Simulation summary

Calculations on a regular O atom near the interface of amorphous Al2O3 on bixbyite In2O3(001) (0.0 Å into the amorphous Al2O3 from interface 2, total charge +1, reaction: O-H → H on another O, sought towards the channel's middle) with HSE06 + transition-state theory with a kT/h prefactor (remark: one path at one site in one model; the products have a lower arrangement; not checked against measurements) yield a log10 of the backward rate constant in s⁻¹, including ZPE correction, at 125 °C of 2.2 and a log10 of the backward rate constant in s⁻¹, including ZPE correction, at 400 °C of 6.8.

With r²SCAN + transition-state theory with a kT/h prefactor, we obtain for normal Hf-O bond near the interface of a-HfO2 on a-In2O3 (2.0 Å into the amorphous HfO2 from interface 1, total charge 0, reaction: Hf-O + H2 → Hf-H + H-O) (remark: one path at one site in one model; an end point may not be fully relaxed; the path dips below its end; the products have a lower arrangement; not checked against measurements) a log10 of the backward rate constant in s⁻¹, including ZPE correction, at 125 °C of 8.5 and a log10 of the backward rate constant in s⁻¹, including ZPE correction, at 400 °C of 10.5.